DFT results

compound & symmetry & method & result \\
\hline
V$_{3}$Ga$_{2}$N & #213 & r2SCAN & V 3d projected DOS at the Fermi level (states/eV per V atom) 0.81; Ga 4s projected DOS at the Fermi level (states/eV per Ga atom) 0.016; Ga 4p projected DOS at the Fermi level (states/eV per Ga atom) 0.060; N 2p projected DOS at the Fermi level (states/eV per N atom) 0.060 \\
Ba2AgZn4Ga3 & P-4m2 & r2SCAN & Ba 5d projected DOS at the Fermi level (states/eV per Ba atom) 0.58; Ag 4d projected DOS at the Fermi level (states/eV per Ag atom) 0.038; Zn 3d projected DOS at the Fermi level (states/eV per Zn atom) 0.011; Ga 4s projected DOS at the Fermi level (states/eV per Ga atom) 0.033; Ga 4p projected DOS at the Fermi level (states/eV per Ga atom) 0.59 \\